Formula & Symmetry & Functional & Mean on-site force constant Φ_ii of Cs [N/m] & Mean on-site force constant Φ_ii of Al [N/m] & Mean on-site force constant Φ_ii of As [N/m] & Mean on-site force constant Φ_ii of O [N/m] \\
\hline
Cs2Al2O(AsO4)2 & P-1 & r2SCAN meta-GGA & 28 & 460 & 826 & 295 \\